First-principles data

Calculations on PdTe4 (space group Pmna) with r²SCAN+rVV10 yield a DOS at the Fermi level of 0.38 per eV per atom.
With r²SCAN, we obtain for SrZn2Al4 (space group Cmmm) a DOS at the Fermi level of 0.29 per eV per atom.
Calculations on Zr2MoCu (space group Fm-3m) with r²SCAN yield a DOS at the Fermi level of 0.69 per eV per atom.
With r²SCAN, we obtain for MoCo2 (space group Cmcm) a DOS at the Fermi level of 0.55 per eV per atom.
With r²SCAN, we obtain for Zr5Si3S (space group P63/mcm) a DOS at the Fermi level of 0.34 per eV per atom.
With r²SCAN+U, we obtain for MnCrO4 (space group P2/c) a DOS at the Fermi level of 0.095 per eV per atom.
Calculations on FeZrTe2 (space group Pmna) with r²SCAN+rVV10 yield a DOS at the Fermi level of 0.48 per eV per atom.
Calculations on Ti8C5O3 (space group R-3m) with r²SCAN yield a DOS at the Fermi level of 0.34 per eV per atom.
Calculations on TiPd3In2 (space group Cmmm) with r²SCAN yield a DOS at the Fermi level of 0.37 per eV per atom.
With r²SCAN, we obtain for Pt8Al21 (space group I41/a) a DOS at the Fermi level of 0.21 per eV per atom.
With r²SCAN+rVV10, we obtain for CaIn2SnBi2 (space group Pmc21) a DOS at the Fermi level of 0.41 per eV per atom.
Calculations on Pd2Cu3Ag2 (space group C2/m) with r²SCAN yield a DOS at the Fermi level of 0.28 per eV per atom.
Calculations on HfPd12Al3 (space group P4/mmm) with r²SCAN yield a DOS at the Fermi level of 0.62 per eV per atom.
With r²SCAN, we obtain for ScHfSi2 (space group Amm2) a DOS at the Fermi level of 0.37 per eV per atom.
Calculations on MgCoGe (space group Pnma) with r²SCAN yield a DOS at the Fermi level of 0.37 per eV per atom.
With r²SCAN, we obtain for Au (space group R-3m) a DOS at the Fermi level of 0.29 per eV per atom.
With r²SCAN, we obtain for Y8AsP3S4 (space group R-3m) a DOS at the Fermi level of 0.32 per eV per atom.
With r²SCAN, we obtain for TiVMoPt (space group F-43m) a DOS at the Fermi level of 1.16 per eV per atom.
Calculations on La3PSe2 (space group C2/m) with r²SCAN+rVV10 yield a DOS at the Fermi level of 0.42 per eV per atom.
Calculations on NbW2Mo (space group Immm) with r²SCAN yield a DOS at the Fermi level of 0.40 per eV per atom.
Calculations on Rh2CrSn (space group I4/mmm) with r²SCAN yield a DOS at the Fermi level of 0.53 per eV per atom.
Calculations on Ca3Al5 (space group P63/mmc) with r²SCAN yield a DOS at the Fermi level of 0.31 per eV per atom.
With r²SCAN, we obtain for La2In3Si2 (space group C2/m) a DOS at the Fermi level of 0.35 per eV per atom.
Calculations on HgPd2PtO6 (space group Cmmm) with r²SCAN yield a DOS at the Fermi level of 0.15 per eV per atom.